{"formula": "MoCs2F5", "sg": "#123", "case": "(001) in-plane biaxial strain of +1.5%, no out-of-plane cell relaxation", "xc": "DFT-r2SCAN", "remark": "not the ground state", "magnetic moment [μB per atom]": 0.38}